Computed values

LiVTe2 (space group P6_3/mmc), +1% biaxial strain in the (0001) plane by MS2 -> mean atomic volume 21.3 A^3/atom
Cd2MgS3 (space group P6_3mc) by r²SCAN -> mean atomic volume 24.5 A^3/atom
InAl2P3 (space group I-4m2), at 4 GPa by GFN1-xTB (tight binding) -> mean atomic volume 21.9 A^3/atom
TaAu5 (space group C2/m) by MS1 -> mean atomic volume 17.0 A^3/atom